Calculations on CaMgPb [F$\bar{4}$3m, #216] with r²SCAN yield a heat of formation of -0.50 eV/atom. With r²SCAN, we obtain for Li$_2$NiF$_4$ (lithium tetrafluoronickelate(II)) [P2, #3] a heat of formation of -2.74 eV/atom. With PBE, we obtain for cubic BaFeO$_3$ [Pm$\bar{3}$m, #221] a heat of formation of -1.91 eV/atom. With r2SCAN+rVV10, we obtain for Li$_2$InGaTe$_4$ [I$\bar{4}$, #82] a heat of formation of -0.73 eV/atom. With r²SCAN, we obtain for CaAlBO$_4$ [P1, #1] a heat of formation of -3.10 eV/atom. Calculations on Ca$_2$AlSbO$_6$ [Fm$\bar{3}$m, #225] with PBE yield a heat of formation of -2.43 eV/atom. Calculations on Na$_2$C$_2$ (sodium carbide) [Cmce, #64] with r²SCAN yield a heat of formation of 0.12 eV/atom. Experiment gives Na2C2 (I41/acd) a formation enthalpy of 4.1 kcal/mol. Calculations on Fe$_4$O$_3$(PO$_4$)$_2$ [P$\bar{1}$, #2] with r2SCAN+rVV10 yield a heat of formation of -2.02 eV/atom. Calculations on ScNbO$_4$ (scandium niobate) [P$\bar{1}$, #2] with r²SCAN yield a heat of formation of -3.35 eV/atom. Calculations on KHB$_2$O$_4$ [P1, #1] with HSE06 yield a heat of formation of -2.16 eV/atom. Calculations on OsBP5 [Pc] with r²SCAN yield a heat of formation of -0.39 eV/atom. With r2SCAN+rVV10, we obtain for Ba$_3$(AsO$_4$)As [R3m, #160] a heat of formation of -2.11 eV/atom. Calculations on Rb$_2$BiTaO$_6$ [Fm$\bar{3}$m, #225] with HSE06 yield a heat of formation of -1.80 eV/atom. With PBE, we obtain for Ti$_9$O [C2/m, #12] a heat of formation of -0.55 eV/atom. With r²SCAN, we obtain for HoAgSe2 [P2/m] a heat of formation of -1.41 eV/atom. With r²SCAN, we obtain for gamma′-Fe4N [Pm-3m] a heat of formation of -0.06 eV/atom. Measurements on it find a formation enthalpy of -2.55 kcal/mol (298 K).